Formula	Symmetry	Case	Method	Result
La4IrTe3	Cmmm	-	r2SCAN+rVV10	density 7.23 g/cm³; energy above competing phases 35 meV/atom; cohesive energy 5.56 eV/atom; states at Fermi level 0.78 per eV per atom
Hf$_{3}$Co$_{2}$Zn$_{3}$	P$\bar{6}$2m, No. 189	-	DFT-r2SCAN	density 10.92 g/cm³; energy above competing phases 55 meV/atom; cohesive energy 4.39 eV/atom; states at Fermi level 0.62 per eV per atom
LuThRh$_{8}$B$_{8}$	P$\bar{4}$m2, No. 115	-	DFT-r2SCAN	net magnetic moment 0.00 μB per atom
Ti$_{5}$Ge$_{4}$	Pnma, No. 62	-	DFT-r2SCAN	density 6.12 g/cm³; energy above competing phases -22 meV/atom; cohesive energy 5.06 eV/atom; states at Fermi level 0.52 per eV per atom
α-hafnium oxide phosphate	-	-	r2SCAN+rVV10	bulk modulus 90 GPa
Cs$_{2}$SiP$_{2}$	Ibam, No. 72	(010) surface	DFT-r2SCAN	surface energy 0.13 J/m²
CaHoCd4	P6/mmm	-	DFT-r2SCAN	mean energy of a set of vacancies 1.53 eV
Rb$_{2}$AgVSe$_{4}$	Fddd, No. 70	-	G0W0@r2SCAN (with r2SCAN's spin-orbit coupling added)	calculated least direct gap by G0W0 with spin-orbit coupling 2.41 eV; calculated excess of the least direct gap over the band gap by G0W0 with spin-orbit coupling 0.12 eV